At the r2SCAN+D3(BJ) level, BaLa2Se4 (Fd-3m, no. 227) (remark: doubtful: it includes the strain energy of another functional's geometry) shows a formation energy of -2.26 eV/atom.
At the r2SCAN meta-GGA level, ZrAsSe (Immm) shows a formation energy of -1.29 eV/atom.
At the MACE-MPA-0 (machine-learned potential) level, ZnRuAs (P4/nmm, no. 129) shows a formation energy of -0.22 eV/atom.
According to DFT-LDA, Hf5Pd (P4/mmm, no. 123) (remark: doubtful: it includes the strain energy of another functional's geometry) has a formation energy of -0.20 eV/atom.